crystal  space group  system  theory  result  observed
CaZnCuGe2  I-4m2  -  DFT (r2SCAN)  density 5.803 g/cm³; mean distance to the nearest neighbour 2.620 Å; lattice constant a 4.128 Å; lattice constant c 10.55 Å; mean distance from the Zn site to its 4 nearest neighbours 2.496 Å  -
monoclinic Cs1 Cu4 Rb1 S8 V2  Pm  -  hybrid DFT (HSE06)  density 3.523 g/cm³; mean distance to the nearest neighbour 2.363 Å; lattice constant a 5.456 Å; lattice constant b 7.582 Å; lattice constant c 9.821 Å; β of the conventional cell 105.5 °  -
tetragonal Mg2 Se1 Te1  I-42d  -  DFT (r2SCAN)  density 3.553 g/cm³; mean distance to the nearest neighbour 2.640 Å; lattice constant a 6.210 Å; lattice constant c 12.37 Å; mean distance from the Mg site to its 4 nearest neighbours 2.689 Å  -
tetragonal Ba3 Lu2 S6  I4/mmm  -  DFT (r2SCAN)  density 4.908 g/cm³; mean distance to the nearest neighbour 2.698 Å; lattice constant a 5.076 Å; lattice constant c 25.06 Å; mean distance from the S site to its first shell of neighbours 2.568 Å  -
scheelite lutetium niobate  -  -  hybrid DFT (HSE06)  density 7.697 g/cm³; mean distance to the nearest neighbour 1.935 Å; lattice constant a 5.137 Å; lattice constant c 10.85 Å; mean distance from Lu to its 8 nearest neighbours 2.322 Å  -
rhombohedral Bi1 Rb1 Te2  R-3m  -  DFT (r2SCAN)  density 5.819 g/cm³; mean distance to the nearest neighbour 3.301 Å; lattice constant a 4.597 Å; lattice constant c 25.71 Å; mean distance from the Rb site to its 6 nearest neighbours 3.673 Å  -
monoclinic Al2 As6 Ga3 In1  Cm  -  hybrid DFT (HSE06)  density 4.809 g/cm³; mean distance to the nearest neighbour 2.469 Å; lattice constant a 21.15 Å; lattice constant b 4.066 Å; lattice constant c 7.045 Å; β of the conventional cell 109.4 °  -
monoclinic F5 Sr1 Ti1  C2/c  at p = 6 GPa  DFT (r2SCAN)  density 4.367 g/cm³; mean distance to the nearest neighbour 2.004 Å; shortest distance from Sr to its first shell of neighbours 2.405 Å; longest distance from Sr to its first shell of neighbours 2.602 Å; change in volume -24.20 %  -
trigonal Cs1 Li1 Te2 Zn1  P3m1  -  DFT (r2SCAN)  density 4.664 g/cm³; mean distance to the nearest neighbour 2.900 Å; lattice constant a 4.569 Å; lattice constant c 9.066 Å; mean distance from the Cs site to its 9 nearest neighbours 3.966 Å  -
cubic Ir1 Mo1 Nb1 Ti1  F-43m  -  DFT (r2SCAN)  density 11.39 g/cm³; mean distance to the nearest neighbour 2.728 Å; lattice constant a 6.300 Å; mean distance from the Mo site to its 8 nearest neighbours 2.728 Å  -
monoclinic As2 Sn2 Te5  Cm  -  DFT (r2SCAN)  density 5.962 g/cm³; mean distance to the nearest neighbour 2.783 Å; lattice constant a 13.62 Å; lattice constant b 6.037 Å; lattice constant c 9.713 Å; β of the conventional cell 134.4 °  -
ScAlB2N4  Pm  -  DFT (r2SCAN)  density 3.507 g/cm³; mean distance to the nearest neighbour 1.680 Å; lattice constant a 4.556 Å; lattice constant b 2.923 Å; lattice constant c 5.318 Å; β of the conventional cell 90.52 °  -
tetragonal Mo1 Nb1 Pd1  P4/nmm  -  DFT (r2SCAN)  density 10.10 g/cm³; mean distance to the nearest neighbour 2.703 Å; lattice constant a 3.240 Å; lattice constant c 9.254 Å; mean distance from the Nb site to its 14 nearest neighbours 2.944 Å  -
monoclinic Cr1 N3 Y2  C2/m  -  DFT (PBEsol)  density 5.972 g/cm³; mean distance to the nearest neighbour 2.170 Å; lattice constant a 14.17 Å; lattice constant b 3.327 Å; lattice constant c 3.296 Å; β of the conventional cell 103.4 °  -
tetragonal Ge2 W1  I4/mmm  -  DFT (r2SCAN)  density 12.10 g/cm³; mean distance to the nearest neighbour 2.669 Å; lattice constant a 3.324 Å; lattice constant c 8.178 Å; mean distance from the Ge site to its 14 nearest neighbours 2.894 Å  density = 12.1 g/cm³ (MoSi2 type, X-ray density, Ge-rich limit of homogeneity range, X-ray powder diffraction), a = 3.32, c = 8.192 Å (β, MoSi2 type, synthesised at high pressure)
MgZn5S6  P3m1  -  DFT (r2SCAN)  density 3.745 g/cm³; mean distance to the nearest neighbour 2.343 Å; lattice constant a 3.837 Å; lattice constant c 18.90 Å; mean distance from the S site to its 4 nearest neighbours 2.354 Å  -
cubic Ba2 S6 W1 Zn1  Fm-3m  -  DFT (r2SCAN)  density 5.223 g/cm³; mean distance to the nearest neighbour 2.596 Å; lattice constant a 9.693 Å; mean distance from the S site to its 2 nearest neighbours 2.423 Å  -
triclinic Ca3 N8 Ru2 Sr5  P1  -  DFT (r2SCAN)  density 4.772 g/cm³; mean distance to the nearest neighbour 2.181 Å; lattice constant a 6.212 Å; lattice constant b 6.259 Å; lattice constant c 8.844 Å; mean distance from Ca to its 4 nearest neighbours 2.456 Å  -
orthorhombic Cd2 Mg1 S2 Se1  Imm2  -  DFT (r2SCAN)  density 4.245 g/cm³; mean distance to the nearest neighbour 2.499 Å; lattice constant a 4.177 Å; lattice constant b 12.47 Å; lattice constant c 5.890 Å; mean distance from the Mg site to its 4 nearest neighbours 2.504 Å  -
body-centered cubic potassium  -  (001) in-plane biaxial strain of +1%  DFT (r2SCAN)  density 0.844 g/cm³; mean distance to the nearest neighbour 4.641 Å; shortest distance from K to its first shell of neighbours 4.641 Å; longest distance from K to its first shell of neighbours 4.641 Å; strain normal to the (001) plane -1.342 %  unstrained K (Im-3m): density = 862 kg/m³ (293 K)
trigonal As4 Ca3 Cu2 Mg2  P-3m1  -  DFT (r2SCAN)  density 4.227 g/cm³; mean distance to the nearest neighbour 2.668 Å; lattice constant a 4.235 Å; lattice constant c 15.07 Å; mean distance from the Ca site to its first shell of neighbours 3.116 Å  -
rhombohedral Se5 Sn3 Te1  R3  -  rVV10  density 5.795 g/cm³; mean distance to the nearest neighbour 2.806 Å; lattice constant a 6.931 Å; lattice constant c 18.15 Å; mean distance from Se to its 3 nearest neighbours 2.802 Å; mean distance from Te to its 3 nearest neighbours 2.992 Å  -
NbRh2Al  P4/mmm  -  DFT (r2SCAN)  density 9.367 g/cm³; mean distance to the nearest neighbour 2.623 Å; lattice constant a 2.888 Å; lattice constant c 6.925 Å; mean distance from the Nb site to its 12 nearest neighbours 2.825 Å  -
CaZn2SO6  R-3  -  DFT (r2SCAN)  density 4.492 g/cm³; mean distance to the nearest neighbour 1.813 Å; lattice constant a 4.980 Å; lattice constant c 15.43 Å; mean distance from the S site to its 6 nearest neighbours 1.690 Å  -